* FrLuS₂(11-20) slab (space group R-3m, no. 166), 6.0 Å thick: r2SCAN+SOC theoretical minimum direct band gap 2.153 eV